Compound & Symmetry & Method & Bulk modulus [GPa] \\
\hline
MgCdS2 & I-42d, #122 & DFT (PBEsol) & 59 \\